V_O defect in the interface region of a-Al2O3 on a-SiO2, a-Al2O3 side, 2.6 Å from interface 1, site with 3 Al nearest neighbors by HSE06 (remark: one site in one model; one charge is only metastable; the glass itself may hold the carrier; not converged with the cell's size; this method missed its lab check) => Fermi level above the amorphous Al2O3 VBM at which charge states 0 and -2 have equal formation energy 5.45 eV, depth of the (0/-2) defect level below the conduction band edge of amorphous Al2O3 -0.02 eV, Fermi level above the amorphous SiO2 VBM at which charge states 0 and -2 have equal formation energy 5.97 eV, depth of the (0/-2) defect level below the conduction band edge of amorphous SiO2 1.50 eV
V_O defect in the interface region of a-Al2O3 on a-InGaZnO4, a-InGaZnO4 side, 2.4 Å from interface 1, local coordination 2 Ga + 1 Zn by HSE06 (remark: one site in one model; one charge is only metastable; the glass itself may hold the carrier; a nearby site is lower; a lower state of another sort isn't counted; not converged with the cell's size; a lower structure may be missing; this method missed its lab check) => Fermi level above the amorphous Al2O3 VBM at which charge states +2 and 0 have equal formation energy 2.25 eV, depth of the (+2/0) defect level below the conduction band edge of amorphous Al2O3 3.19 eV